We ran optB86b-vdW on In2ZrBr6 (space group Fm-3m, no. 225) and found that its magnetic moment is 0.00 μB per atom.
We ran r2SCAN meta-GGA on LiLuGeO4 (space group Imma, no. 74) and found that its density is 6.65 g/cm^3 and its cohesive energy is 5.64 eV atom⁻¹.
We ran r2SCAN meta-GGA on dolomite-type MgCd(CO3)2 and found that its magnetic moment is 0.00 μB per atom.
We ran r2SCAN meta-GGA on YPdIn2 (space group Cmcm) and found that its magnetic moment is 0.00 μB per atom.
We ran r2SCAN meta-GGA on CaFeON (space group C2, no. 5) and found that its density is 3.99 g/cm^3 and its cohesive energy is 5.02 eV atom⁻¹.
When LiOsB (space group Fdd2, no. 43) (no spin) is calculated with r2SCAN meta-GGA, the density is 9.56 g/cm^3, the cohesive energy is 5.49 eV atom⁻¹ and the Fermi-level density of states is 0.19 per eV per atom.
We ran r2SCAN meta-GGA on K5TlP2S (space group Imm2, no. 44) and found that its formation energy per atom is -0.65 eV atom⁻¹.
We ran DFT (PBE) on HgSe (space group Pa-3) and found that its density is 8.36 g/cm^3, its formation energy ΔE_cp relative to the most competing phases is 86 meV atom⁻¹, its cohesive energy is 1.53 eV atom⁻¹ and its Fermi-level density of states is 0.02 per eV per atom. Measurements on HgSe (F-43m) find a cohesive energy of 1.82 eV per atom (298 K). Measurements on HgSe (zincblende, F-43m) find a density of 8.24 g/cm³ (calculated from unit cell).
We ran r2SCAN meta-GGA on HfCoGe (space group Pnma) (no spin) and found that its shear modulus is 95 GPa and its Young's modulus of elasticity is 243 GPa.
When Ca4BiBr5 (space group C2/m) is calculated with r2SCAN meta-GGA, the formation energy per atom is -1.99 eV atom⁻¹.
We ran r2SCAN meta-GGA on CaGeSi3 (space group R3m) and found that its density is 3.03 g/cm^3 and its Fermi-level density of states is 0.05 per eV per atom.
When TaF5 (space group I4/mmm, no. 139) is calculated with r2SCAN+rVV10, the calculated VBM–CBM gap is 5.60 eV.
When ZnPt(CN)4 (space group P4/nmm, no. 129) is calculated with r2SCAN meta-GGA, the volume is 17.9 Å³/atom.
When BiMgO2Cl (space group P4mm) is calculated with r2SCAN+rVV10, the volume is 17.7 Å³/atom.
When MoNi4Rh4 (space group I4/mmm, no. 139) is calculated with DFT (PBE), the formation energy per atom is -0.09 eV atom⁻¹.
We ran DFT (PBE) on EuNiSi3 (space group I4mm, no. 107) and found that its bulk elastic modulus is 101 GPa.